DFT results

monoclinic HfCl2F2 (No. 13) by r²SCAN+rVV10 (remark: without LO-TO splitting) => maximum zone-center phonon frequency (no LO-TO splitting) 518 1/cm
tetragonal NaGaS2 (No. 140) by r2SCAN meta-GGA (remark: without LO-TO splitting) => maximum zone-center phonon frequency (no LO-TO splitting) 397 1/cm
monoclinic Cs4Mo3Re2O18 (No. 15) by r2SCAN meta-GGA (remark: without LO-TO splitting) => maximum zone-center phonon frequency (no LO-TO splitting) 1000 1/cm
tetragonal Tl2HgSnS4 (No. 121) by r2SCAN meta-GGA (remark: without LO-TO splitting) => maximum zone-center phonon frequency (no LO-TO splitting) 347 1/cm
orthorhombic NaHoTi2O6 (No. 57) by r2SCAN meta-GGA (remark: without LO-TO splitting) => maximum zone-center phonon frequency (no LO-TO splitting) 864 1/cm
monoclinic KNaBe2F6 (No. 8) by r²SCAN+rVV10 (remark: without LO-TO splitting) => maximum zone-center phonon frequency (no LO-TO splitting) 937 1/cm
tetragonal thorium oxide sulfide (No. 129) by r²SCAN+rVV10 (remark: without LO-TO splitting) => maximum zone-center phonon frequency (no LO-TO splitting) 489 1/cm
monoclinic Be(OH)F (No. 9) by r2SCAN meta-GGA (remark: without LO-TO splitting) => maximum zone-center phonon frequency (no LO-TO splitting) 3663 1/cm
CsN3 (C2/m) by r2SCAN meta-GGA (remark: without LO-TO splitting) => maximum zone-center phonon frequency (no LO-TO splitting) 2090 1/cm; vs measured: CsN3 (I4/mcm): highest zone-centre phonon 2022 cm⁻¹ (azide antisymmetric stretch (nu3), infrared active)
triclinic MgZn(SeCN)4 (No. 1) by r2SCAN meta-GGA (remark: without LO-TO splitting) => maximum zone-center phonon frequency (no LO-TO splitting) 2179 1/cm
R-Nb2O5 (C2/m) by r2SCAN meta-GGA (remark: without LO-TO splitting) => maximum zone-center phonon frequency (no LO-TO splitting) 826 1/cm; vs measured: highest zone-centre phonon 995 cm⁻¹ (N, 298 K)
Cs2Nb3TcO12 (R3m) by r2SCAN meta-GGA (remark: without LO-TO splitting) => maximum zone-center phonon frequency (no LO-TO splitting) 925 1/cm